Crystal  Symmetry  System  Method  Remark  Result
rhombohedral Ga1 In1 O4 Zn1  R3m  Co atom occupying an In lattice site (CoIn), ordered model, q = +1, 1 unpaired electron(s), no phonon–free-carrier scattering, 1×10²⁰ cm⁻³ defects, direction-averaged  HSE06 (partly with r2SCAN force constants) + T-matrix and Boltzmann transport  the same calculation in r2SCAN missed its lab check on dopants that give free carriers; the defect's scattering is probably a little low; leaves out scattering by the defect's spin or reorientation; the change in the bonds probably reaches beyond the atoms calculated; the real, disordered material conducts heat much less well  κ<sub>L</sub> (300 K, boundary MFP 20 nm) 5.27 W/(m K); κ<sub>L</sub> (300 K, boundary MFP 100 nm) 9.22 W/(m K); κ<sub>L</sub> (300 K, boundary MFP 1000 nm) 15.4 W/(m K)
Al1 N1  -  interstitial Ti (Ti<sub>i</sub>), charge state +2, 2 unpaired electrons, free-carrier scattering neglected, defect concentration 1 × 10²⁰ cm⁻³, directionally averaged  r2SCAN + T-matrix and Boltzmann transport  this method missed its lab check on dopants that give free carriers; the defect's scattering is probably a little low; leaves out scattering by the defect's spin or reorientation  κ<sub>L</sub> (300 K, boundary MFP 20 nm) 25.0 W/(m K); κ<sub>L</sub> (300 K, boundary MFP 100 nm) 49.4 W/(m K); κ<sub>L</sub> (300 K, boundary MFP 1000 nm) 87.3 W/(m K)
4H-SiC  -  interstitial As (As<sub>i</sub>), 4H, neutral, total moment 1 μ<sub>B</sub>, 1×10²⁰ defects per cm³  PBEsol (partly with r2SCAN force constants) + T-matrix and Boltzmann transport  the same calculation in r2SCAN missed its lab check; leaves out scattering by the defect's spin or reorientation; from a small supercell, whose images affect the defect strongly; rough, as a distortion around the defect is nearly unstable  lattice thermal conductivity perpendicular to the c axis at 300 K 131 W/(m K); lattice contribution to the thermal conductivity in the c direction at 300 K 120 W/(m K)